DFT results

formula & symmetry & system & functional & density of states within about 0.4 eV of the Fermi level [states/eV per atom] \\
\hline
monoclinic Al$_{5}$Cu$_{3}$Ir$_{2}$ & C2/m, no. 12 & $\mathrm{Ir_{i}}^{0}$, 30-atom supercell & v2-sregTM & 0.327 \\